Computed values

Calculations on a chlorine-for-scandium substitution in ScAl in Pm-3m, No. 221 with RPBE (remark: not checked against measurements; may depend on the cell's size) yield a formation energy relative to the most stable Cl site in the extreme Sc-rich limit, where a native defect has zero formation energy of 1.55 eV, a formation energy relative to the most stable Cl site in the extreme Al-rich limit, where a native defect has zero formation energy of 0.00 eV and an E_f − E_f,min for Cl sites at mid-range chemical potentials of 0.70 eV. Calculations on gaseous TiFCl (name: chlorofluorotitanium) with B2GP-PLYP-D3(BJ)//ωB97X-D3(BJ) yield an ionisation energy (vertical) of 8.19 eV. Calculations on the reaction HfCp(NMe2)3 → C11H22HfN3* + H* (by C-H scission; HfCp(NMe2)3 = (cyclopentadienyl)tris(dimethylamido)hafnium) at a full inhibitor layer of HCOOH (bound by HCOOH → CHO2* + ½ H2; 7.4 per nm²), less one molecule per cell, on bare tungsten(110) (1.48 nm² of surface per supercell) with rev-vdW-DF2//r2SCAN+rVV10 (remark: not checked against measurements) yield a TS energy relative to separated reactants of 0.19 eV, a transition-state energy relative to the adsorbed state of 1.05 eV and a shift of the transition-state energy by the inhibitor, inhibited less uninhibited surface, each at its best site of 2.86 eV. Calculations on gaseous Rh(SiH3)(CO) (name: carbonyl(silyl)rhodium) with PBE0-D3(BJ)//ωB97X-D3(BJ) (remark: not checked against measurements) yield an ionisation energy (vertical) of 8.12 eV, an adiabatic ionization energy of 7.78 eV, an EA (vertical) of 0.71 eV, an EA_adiab of 1.37 eV and a vertical detachment energy of the anion of 2.62 eV. With RPBE//rev-vdW-DF2, we obtain for the reaction CH2CH* → CH2* + CH* on Mo(321) (remark: the barrier may be too low, as DFT didn't follow the whole path) an energy barrier for the surface reaction from the adsorbed initial state of 0.79 eV. Calculations on the reaction O-H* + MoO2Cl2 → O-MoO2Cl* + HCl at a full inhibitor layer of ethanol (bound by EtOH + OH* → C2H5O* + H2O; 3.4 per nm²), less one molecule per cell, on amorphous WO3 with 4.1 × 10¹⁴ OH/cm² (model of W native oxide) (1.46 nm² of surface per supercell) with optB88-vdW//r2SCAN+rVV10 (remark: not checked against measurements; one patch of a glass that a learned potential made) yield an adsorbed-product state energy with respect to the isolated reactants of -0.53 eV and a ΔE_r for non-interacting reactants going to non-interacting products of -0.04 eV. With RPBE on rescaled PBEsol geometries, we obtain for a freestanding (111) thin film (t = 1.36 nm) of Pt in Fm-3m, No. 225 (6 monolayers) (remark: this method missed its lab check on elements' work functions) an electron work function of 5.56 eV. Calculations on an α-In2Se3-type Ga2S3 monolayer (in a form with sixfold metals and the middle anion moved along a lattice vector, on the polar form's lattice) with DFT (LDA) (remark: not checked against measurements) yield an energy relative to the polar form of 127.86 meV per 5-atom cell. With r2SCAN on r2SCAN+rVV10 geometries, we obtain for an F atom (in C4F5; bonded to C; F-C 1.38 Å; one of 2 alike) of reacted hexafluorobutadiene (split into C4F5 (on Hf and O) and F (on Hf)) on clean m-HfO2(-111) (surface coverage 0.76 nm⁻²) (remark: other products may be lower) a ground-state partial charge on F from Bader analysis of -0.65 e, a q_Bader(F) with the core hole (hole charge included) of 0.06 e, a number of electrons gained by the adsorbate on core-hole formation from Bader analysis, which overestimates the charge transfer of 0.20 and a max–min spread in initial-state F 1s chemical shifts among like atoms of 0.22 eV. With hybrid DFT (HSE06), we obtain for interstitial F next to interstitial F in InGaZnO4 in P2/m (Ga and Zn ordered in rows, charge -1, spin 1/2, about Cs symmetry, nucleus: Zn with 6 O at 2.00 to 2.29 Å, 2.24 Å from the atom with the most spin) (remark: this charge is never the stable one; the isotropic part lacks core polarization) a principal component of A(⁶⁷Zn) with the smallest absolute value of -18.2 MHz, a ⁶⁷Zn HFC tensor eigenvalue of intermediate magnitude of -21.1 MHz and a ⁶⁷Zn HFC tensor eigenvalue of greatest magnitude of -24.3 MHz. With r2SCAN+rVV10, we obtain for the reaction Hacac → acac* + H* (by O-H scission; Hacac = acetylacetone (enol)) on bare ruthenium(0001) (1.01 nm² of surface per supercell) (remark: not checked against measurements) a reaction energy before product desorption, relative to the separated reactants, with the surface annealed of -2.69 eV. With PBEsol ΔSCF on r2SCAN geometries, we obtain for a substitutional indium impurity next to a substitutional gold impurity in Si (charge -2, atom: Au with 3 Si at 2.35 Å and 1 In at 2.71 Å, part of the defect) (remark: such values missed their lab check, which had only other elements; the reference defect: the ground state's spin is unsure; one k-point can split like atoms by about 0.3 eV; the frozen core may make Au's shifts too large; less sure, as charge may have moved towards the hole) an Au 4f core-level binding energy shift relative to substitutional Au on the Si site in charge state -1 of -0.55 eV.